Computed values

rhombohedral In4Al3Sb7 (R3m), R3m configuration, 43% heteroatomic pairs by PET-OMat-S (machine-learned potential) → total energy with respect to the R3m configuration with 29% unlike-atom pairs -0.353 meV/atom
rhombohedral Hg4Zn3Te7 (R3m), R3m configuration, 14% heteroatomic pairs by N12 (remark: doubtful: it includes the strain energy of another functional's geometry) → total energy with respect to the R3m configuration with 29% unlike-atom pairs -0.001 meV/atom
rhombohedral In7P4As3 (R3m), R3m configuration, 43% heteroatomic pairs by DFT-PBEsol → total energy with respect to the R3m configuration with 29% unlike-atom pairs 0.103 meV/atom
rhombohedral Sn3Si4Ge7 (R3m), R3m configuration, 43% heteroatomic pairs by PET-OMat-S (machine-learned potential) → total energy with respect to the R3m configuration with 29% unlike-atom pairs 0.522 meV/atom